Computed values

| Formula | Symmetry | Functional | Result |
|---|---|---|---|
| LaPt5Ga2 | Immm | r²SCAN | plasma energy 4.15 eV; rms electron group velocity at EF 5.26 ×10⁵ m/s; λ × ρ0 16.1 ×10⁻¹⁶ Ω m²; lowest free-carrier plasma energy 3.11 eV; maximum Drude plasma frequency 4.65 eV; resistivity–mean free path product along the best axis 13.2 ×10⁻¹⁶ Ω m² |
| AgBiSnSe₄ | #74 | r2SCAN+rVV10 | plasma energy 0.38 eV; rms electron group velocity at EF 2.13 ×10⁵ m/s; λ × ρ0 894 ×10⁻¹⁶ Ω m²; lowest free-carrier plasma energy 0.32 eV; maximum Drude plasma frequency 0.43 eV; resistivity–mean free path product along the best axis 759 ×10⁻¹⁶ Ω m² |
| Mn₃NiPt₄ | #139 | r²SCAN | plasma energy 3.59 eV; rms electron group velocity at EF 4.35 ×10⁵ m/s; λ × ρ0 19.5 ×10⁻¹⁶ Ω m²; lowest free-carrier plasma energy 1.66 eV; maximum Drude plasma frequency 4.24 eV; resistivity–mean free path product along the best axis 14.6 ×10⁻¹⁶ Ω m² |
| LaMg₂Ga₆ | #71 | r²SCAN | plasma energy 3.65 eV; rms electron group velocity at EF 5.74 ×10⁵ m/s; λ × ρ0 23.1 ×10⁻¹⁶ Ω m²; lowest free-carrier plasma energy 3.27 eV; maximum Drude plasma frequency 3.94 eV; resistivity–mean free path product along the best axis 21.2 ×10⁻¹⁶ Ω m² |
| Mo₈P₅ | #6 | r²SCAN | plasma energy 2.92 eV; rms electron group velocity at EF 2.92 ×10⁵ m/s; λ × ρ0 18.9 ×10⁻¹⁶ Ω m²; lowest free-carrier plasma energy 1.69 eV; maximum Drude plasma frequency 4.41 eV; resistivity–mean free path product along the best axis 9.01 ×10⁻¹⁶ Ω m² |
| TiCoCuZn | F-43m | r²SCAN | plasma energy 3.66 eV; rms electron group velocity at EF 3.70 ×10⁵ m/s; λ × ρ0 14.1 ×10⁻¹⁶ Ω m² |
| CaCu₂Zn₂ | #139 | r²SCAN | plasma energy 6.70 eV; rms electron group velocity at EF 8.67 ×10⁵ m/s; λ × ρ0 10.2 ×10⁻¹⁶ Ω m²; lowest free-carrier plasma energy 5.76 eV; maximum Drude plasma frequency 7.12 eV; resistivity–mean free path product along the best axis 9.09 ×10⁻¹⁶ Ω m² |
| LaPdSn₅ | #123 | r²SCAN | plasma energy 5.14 eV; rms electron group velocity at EF 7.38 ×10⁵ m/s; λ × ρ0 14.9 ×10⁻¹⁶ Ω m²; lowest free-carrier plasma energy 5.02 eV; maximum Drude plasma frequency 5.19 eV; resistivity–mean free path product along the best axis 14.3 ×10⁻¹⁶ Ω m² |
| Ba₃LaAl₈ | #160 | r²SCAN | plasma energy 4.05 eV; rms electron group velocity at EF 6.34 ×10⁵ m/s; λ × ρ0 19.9 ×10⁻¹⁶ Ω m²; lowest free-carrier plasma energy 3.69 eV; maximum Drude plasma frequency 4.22 eV; resistivity–mean free path product along the best axis 18.4 ×10⁻¹⁶ Ω m² |
| TiTaSi2Sb2 | P4mm | r²SCAN | plasma energy 3.09 eV; rms electron group velocity at EF 4.78 ×10⁵ m/s; λ × ρ0 25.6 ×10⁻¹⁶ Ω m²; lowest free-carrier plasma energy 1.95 eV; maximum Drude plasma frequency 3.52 eV; resistivity–mean free path product along the best axis 20.1 ×10⁻¹⁶ Ω m² |
| CuSn₂ | #140 | r²SCAN | plasma energy 7.68 eV; rms electron group velocity at EF 11.3 ×10⁵ m/s; λ × ρ0 9.79 ×10⁻¹⁶ Ω m²; lowest free-carrier plasma energy 7.54 eV; maximum Drude plasma frequency 7.74 eV; resistivity–mean free path product along the best axis 9.56 ×10⁻¹⁶ Ω m² |
| BaLa₃Se₄ | #194 | r2SCAN+rVV10 | plasma energy 3.44 eV; rms electron group velocity at EF 5.13 ×10⁵ m/s; λ × ρ0 22.7 ×10⁻¹⁶ Ω m²; lowest free-carrier plasma energy 2.60 eV; maximum Drude plasma frequency 3.79 eV; resistivity–mean free path product along the best axis 19.1 ×10⁻¹⁶ Ω m² |